{"formula": "PbPF7", "sg": "P-1, #2", "xc": "r2SCAN+rVV10", "V_zz at the Pb nucleus [×10²¹ V/m²]": 29.0, "electric field gradient asymmetry η at the lead nucleus": 0.60, "V_zz at the P nucleus [×10²¹ V/m²]": 0.28, "electric field gradient asymmetry η at the phosphorus nucleus": 0.31}